r2SCAN run on Ga₃Mn₂ (P4/mmm, No. 123) finished: formation energy = -0.19 eV per atom